compound & space group & method & result \\
\hline
tetragonal ScGdSi & I4/mmm, tetragonal & r²SCAN & mean interband ε2 from 800 to 2500 nm 17 \\
Ni5Ga2Al & Cmmm & r²SCAN & resistivity times mean free path along worst axis 19.3 ×10⁻¹⁶ Ω m² \\
monoclinic Na$_{4}$Li$_{5}$B$_{3}$O$_{9}$ & C2/c, monoclinic & r²SCAN & mean Bader charge (Na) 0.88 e; mean Bader charge (Li) 0.89 e; mean Bader charge (B) 2.39 e; mean Bader charge (O) -1.68 e \\
tetragonal ordered Hf$_{0.5}$Zr$_{1.5}$Rh & P4mm, tetragonal & r²SCAN & electrons per atom (filled shells, Hf 5d) 2.9; band centre from the Fermi level (filled shells, Hf 5d) -1.99 eV; electrons per atom (filled shells, Zr 4d) 3.0; band centre from the Fermi level (filled shells, Zr 4d) -1.86 eV; electrons per atom (filled shells, Rh 4d) 8.3; band centre from the Fermi level (filled shells, Rh 4d) -3.07 eV \\
trigonal Co$_{2}$Si$_{3}$ & P$\bar{3}$m1, trigonal & r²SCAN & absorption of a small sphere in water (400 to 700 nm) 11 μm²/μm³; absorption of a small sphere in water (700 to 1350 nm) 5.0 μm²/μm³ \\
hexagonal Cr$_{3}$Mg$_{2}$O$_{8}$ & P6$_{3}$mc, hexagonal & r2SCAN+U & electron mass (in the ab plane) 3.4 m_e; electron mass (along c) 32 m_e \\
KNaIn2Br8 & I-4m2 & r2SCAN+rVV10 shifted to the HSE06 gap & refractive index at 589 nm (across c) 1.75; refractive index at 589 nm (along c) 1.86 \\
rhombohedral FeMg$_{2}$SbO$_{6}$ & R3, rhombohedral & r2SCAN+U & elastic constant (C11) 320 GPa; elastic constant (C12) 126 GPa; elastic constant (C13) 107 GPa; elastic constant (C33) 296 GPa; elastic constant (C44) 94.9 GPa; elastic constant (C14) 8.6 GPa \\
rhombohedral AlZn$_{3}$Nb$_{2}$ & R$\bar{3}$m, rhombohedral & r²SCAN & nearest neighbours (Zn–Zn) 2.50 Å; nearest neighbours (Zn–Al) 2.52 Å; nearest neighbours (Nb–Al) 2.93 Å \\
rhombohedral Zr$_{3}$FeF$_{15}$ & R$\bar{3}$c, rhombohedral & HSE & sizes of the largest moments within atomic spheres (Fe) 4.17 μB \\
trigonal Mn$_{4}$Ti$_{5}$ & P$\bar{3}$m1, trigonal & r²SCAN & states at the Fermi level 0.83 per eV per atom \\
tetragonal FeCuYRaO$_{5}$ & P4mm, tetragonal & r2SCAN+U & hole mass (in the ab plane) 0.37 m_e \\
monoclinic Fe$_{4}$YbBaO$_{7}$ & P2$_{1}$, monoclinic & HSE & calculated least direct gap 2.24 eV \\
Ti3SIBr6 & P3m1 & r2SCAN+U+rVV10 & formation energy -1.4 eV per atom \\
tetragonal WBiNaTeO$_{8}$ & I$\bar{4}$, tetragonal & r2SCAN shifted to the HSE06 gap with spin–orbit coupling & onset of direct absorption at 1 per μm 4.14 eV; calculated onset above band gap 0.08 eV; onset of direct absorption at 10 per μm 4.15 eV; direct absorption at 589 nm 0.00 per μm; efficiency of an ideal solar cell 0.5 μm thick by direct absorption 0.0 % \\
tetragonal CuFeLa$_{2}$C & P4/mmm, tetragonal & r²SCAN & elastic constant (C11) 161 GPa; elastic constant (C12) 40.0 GPa; elastic constant (C13) 23.4 GPa; elastic constant (C33) 215 GPa; elastic constant (C44) 22.0 GPa; elastic constant (C66) 27.1 GPa \\